We ran DFT-r2SCAN on Mo2Nb2Zr [Cmcm] and found that its wavelength at the reflectance minimum is 390 nm and its reflectance at the dip minimum is 52 %. When YScTe2 [R-3m] is calculated with r2SCAN+rVV10, the wavelength at the reflectance minimum is 510 nm and the reflectance at the dip minimum is 8 %. We ran DFT-r2SCAN on MnSc2Si2 [P4/mbm] and found that its wavelength at the reflectance minimum is 700 nm and its reflectance at the dip minimum is 41 %. When TlFr3As [Cmcm] is calculated with r2SCAN+rVV10, the wavelength at the reflectance minimum is 580 nm and the reflectance at the dip minimum is 25 %. When SrBi2Cu2O4Te2 [I4/mmm] is calculated with r2SCAN+rVV10, the wavelength at the reflectance minimum is 610 nm and the reflectance at the dip minimum is 8 %. We ran DFT-r2SCAN on LaAg4Zn8 [I4/mmm] and found that its wavelength at the reflectance minimum is 390 nm and its reflectance at the dip minimum is 49 %. When NbTaCTe2 [P3m1] is calculated with r2SCAN+rVV10, the wavelength at the reflectance minimum is 600 nm and the reflectance at the dip minimum is 37 %. When Al2AuCu5 [Pbam] is calculated with DFT-r2SCAN, the wavelength at the reflectance minimum is 560 nm and the reflectance at the dip minimum is 47 %.